Computed values

Calculations on the B–H complex (B_C–H_i) in 4H-SiC (4H polytype, charge 0, Cs symmetry, atom: the defect's H, with 1 B and 2 Si as neighbours) with r2SCAN yield an Einstein wavenumber ν̃_E in the stiffest direction with the remaining atoms held fixed of 2486 1/cm, a single-atom vibrational frequency along the axis of intermediate stiffness with all other atoms frozen of 1515 1/cm and a lowest vibrational wavenumber from the single-atom partial Hessian (all other atoms frozen) of 303 1/cm.
With r2SCAN, we obtain for the Au–O complex (Au_Si–O_i) in Si (charge -1, Cs symmetry, atom: the defect's O, with 2 Si as neighbours) an Einstein wavenumber ν̃_E in the stiffest direction with the remaining atoms held fixed of 989 1/cm, a single-atom vibrational frequency along the axis of intermediate stiffness with all other atoms frozen of 199 1/cm and a lowest vibrational wavenumber from the single-atom partial Hessian (all other atoms frozen) of 149 1/cm.
Calculations on C on O's site next to Ta on Hf's site in monoclinic HfO2 in P21/c (charge -1, at a 4-fold site of O, C1 symmetry, atom: the defect's C, with 1 Ta, 3 Hf and 3 O as neighbours) with r2SCAN yield an Einstein wavenumber ν̃_E in the stiffest direction with the remaining atoms held fixed of 867 1/cm, a single-atom vibrational frequency along the axis of intermediate stiffness with all other atoms frozen of 641 1/cm and a lowest vibrational wavenumber from the single-atom partial Hessian (all other atoms frozen) of 601 1/cm.